DFT results

trigonal Zn2Cd4Se5Te in P3m1 (at 1 GPa) was studied in HSE, where its computed Eg equals 0.78 eV.